Calculated properties

| formula | space group | functional | remark | E_form [eV/atom] |
|---|---|---|---|---|
| Mn3Co4Si | I4/mmm | DFT-PBEsol | - | -0.2 |
| rhombohedral TaNa3SSe3 | R3m | DFT (LDA) | doubtful: it includes the strain energy of another functional's geometry | -0.9 |
| Pd5GeSi4 | P4/mmm | DFT-PBEsol | - | -0.4 |
| Rb3YI6 | R-3 | DFT-PBEsol | - | -1.7 |
| orthorhombic ZnMg2Cu3Ir6 | Cmm2 | PET-OMAD-S (machine-learned potential) | - | -0.1 |
| hexagonal ZnPtSc | P-62m | BEEF-vdW | - | -0.9 |
| BaBi2Al2O7 | R32 | r2SCAN+rVV10 | doubtful: it includes the strain energy of another functional's geometry | -2.5 |
| rhombohedral Ga3NO3 | R-3m | DFT-r2SCAN | - | -1.6 |
| monoclinic Ga2BN2Sb | Cm | RPA@r2SCAN | doubtful: it includes the strain energy of another functional's geometry | -0.2 |
| CsZnCdBO3Cl2 | R3 | DFT-PBEsol | - | -1.8 |
| tetragonal AlGa3Ba | I4mm | DFT-r2SCAN | - | -0.5 |
| trigonal Ga2CuRh3 | P-3m1 | DFT-PBEsol | - | -0.5 |